Formula	Space group	Case	Functional	Remark	Result	measured
MoPt₁₂In₃	P4/mmm	V_{In}[0] (site 2 of 2), relative to the pure elements, supercell of 32 atoms	HSE	doubtful: it includes the strain energy of another functional's geometry	defect formation enthalpy ΔHf 3.3 eV	-
(111)-oriented Ni₆In₂N surface	Fm3̄m	thickness t = 17.3 Å	N12	-	work function 4.5 eV	-
AgGaP₂S₆	C2	-	HSE06+D3	-	calculated minimum direct band gap 2.480 eV; directional harmonic mean hole mass ⟨1/mh*⟩⁻¹ 0.845 mₑ	-
Cu3Au-type PdCu₃	-	Nb_{Cu}, 1 out of 24	r²SCAN	-	unit-cell parameter a 3.692 Å; average distance from the dopant site to its 12 nearest neighbors 2.649 Å; relative change in mean atomic volume 1.674 %	-
(100)-oriented CsNaPtAs₂ surface	Cmcm	thickness t = 13.6 Å	HSE	-	E_vac − E_VBM 3.2 eV	-
WCrMn4	F-43m	Ni substituting for Cr, 1 in 4	HSE	-	DOS near EF (about ±0.4 eV) 0.732 states/eV per atom	-
ordered ZnGeP₀.₅As₁.₅	C2	Bi_{Ge}, 1 out of 8	r²SCAN	-	unit-cell parameter a 12.55 Å; b 5.668 Å; cell length c 5.646 Å; average distance from the dopant site to its 4 nearest neighbors 2.725 Å; relative change in mean atomic volume 2.845 %	-
PtSeTe	C2/m	Te_{Se}[0] (site 2 of 2), relative to the pure elements, supercell of 36 atoms	MACE-MPA-0 (machine-learned potential)	doubtful: it includes the strain energy of another functional's geometry	defect formation enthalpy ΔHf 0.1 eV	-
CaCuSb	P6₃/mmc	V_{Sb}[0], relative to the pure elements, supercell of 24 atoms	GGA-PBEsol	-	defect formation enthalpy ΔHf 3.4 eV	-
MgCdZnO3	P63mc	neutral Zn interstitial, 48-atom cell	HSE	-	calculated max. energy gap near EF 0.576 eV; calculated E_LUMO − E_HOMO 0.000 eV	-
Li₃As (lithium arsenide)	P6₃/mmc	(0001)-oriented surface, thickness t = 11.7 Å	rev-vdW-DF2	-	calculated energy band gap 1.1 eV	-
Ta₄GeS₇	R3m	pair in the middle configuration	HSE	-	DOS near EF (about ±0.4 eV) 0.419 states/eV per atom	-
CaAg₂Al₂	P4/nmm	-	HSE	-	mean atomic volume 21 Å^3/atom	-
Sr₂Al₃	Cmcm	-	SG4	-	DOS near EF (about ±0.4 eV) 0.593 states/eV per atom	-
(100)-oriented K₂PtAs₂ surface	Cmcm	thickness t = 12.6 Å	r²SCAN+D3(BJ)-ATM	-	conduction band minimum below the vacuum level 2.1 eV	-
(001)-oriented Tl₂ZrBr₆ surface	C2/m	thickness t = 12.2 Å	HSE12	-	calculated minimum direct band gap 4.109 eV	-
(112̄0)-oriented MgAuP surface	P3m1	thickness t = 4.1 Å	GGA-PBEsol	-	conduction band minimum below the vacuum level 4.2 eV	-
ringwoodite (magnesium orthosilicate)	-	Pb_{Mg}, 1 out of 8	r²SCAN	-	substitutional energy 7.2 eV	-
MnFe₂Al₃	-	slab model of the (101) surface, ≈8-Å-thick layer, film plane {310} in the underlying cubic frame, outermost Al exchanged for In	GGA-PBEsol	-	work function 4.2 eV	-
TiZnGa	P6₃/mmc	Cd_{Zn}, 16.7% Cd-doped	r²SCAN	-	unit-cell parameter a 4.252 Å; cell length c 5.934 Å; average distance from the dopant site to its 3 nearest neighbors 2.532 Å; relative change in mean atomic volume 2.764 %	-
ThPdPb	F4̄3m	Pt_{Pd}, 1 out of 8	r²SCAN	-	unit-cell parameter a 6.843 Å; average distance from the dopant site to its 8 nearest neighbors 2.969 Å; relative change in mean atomic volume 0.149 %	-
Au₂Cu₂SnBi	I4mm	Ag_{Au} (next to 1 Au, 4 Bi, 4 Cu and 1 Sn), 1 out of 10	DFT-LDA	doubtful: it includes the strain energy of another functional's geometry	substitutional energy 0.3 eV	-
Au₂Pd₃Sn₂	C2/m	Ga_{Au}, 1 out of 8	HSE	-	DOS near EF (about ±0.4 eV) 0.276 states/eV per atom	-
Sc₃HfC₂S₂	P3m1	P_{S} (next to 3 Hf and 3 Sc), 1 out of 8	r²SCAN	-	substitutional energy 1.4 eV	-
TeAs₂	P3̄m1	V_{Te}[0] (3-fold site), simulation box of 63 atoms	r²SCAN0	-	calculated max. energy gap near EF 0.731 eV; calculated E_LUMO − E_HOMO 0.731 eV	-
Rb2TeBr6	I4/m	(101) surface, 18.6 Å film	rSCAN	doubtful: it includes the strain energy of another functional's geometry	surface energy σ 0.1 J m-2	-
Cu4ZnCoPb2Se8	Amm2	-	optB88-vdW	-	calculated energy band gap 0.0 eV	-
AlN (aluminum nitride)	Fm3̄m	Fe_{Al}, 1 out of 16	BEEF-vdW	-	calculated max. energy gap near EF 1.794 eV; calculated E_LUMO − E_HOMO 0.160 eV	undoped AlN (adamantine, P63mc): band gap = 6.2 eV (300 K)
(010)-oriented MoCS surface	Cmc2₁	thickness t = 10.1 Å	PBEsol+DMFT	-	maximum long-time d-shell magnetic moment in the paramagnetic phase 0.116 μB; instantaneous d-shell moment (maximum over sites) 1.744 μB; quasi-particle mass in units of the bare band mass 1.103	-
Mo₃VS₄Se₄	Imm2	Fe_{Mo} (next to 4 S and 2 Se), 1 out of 6	GGA-PBEsol	-	DOS near EF (about ±0.4 eV) 0.173 states/eV per atom	-
(100)-oriented BaPt₂GeBi surface	P2₁/m	thickness t = 4.8 Å	r²SCAN+SOC	-	surface energy σ 0.6 J m-2	-
Nb₆Mo₅Al	C2/m	-	MS2	-	DOS near EF (about ±0.4 eV) 0.638 states/eV per atom	-